First-principles data

At the r²SCAN level, the chromium sulfide CrS2 in Fd-3m, cubic shows a cell volume per atom of 18.2 Å³ per atom.